First-principles data

## β-Si₃N₄, Pt on the Si site, defect charge -4, Pt in a relaxed off-site position, scattering by free carriers excluded, 1e20 defects per cm³, mean over crystal directions
HSE06 (partly with r²SCAN force constants) + T-matrix and Boltzmann transport results
remark: the same calculation in r2SCAN missed its lab check on dopants that give free carriers; the defect's scattering is probably a little low; this method makes the pure crystal's conductivity far too high
extra thermal resistivity at room temperature: 18 m K/kW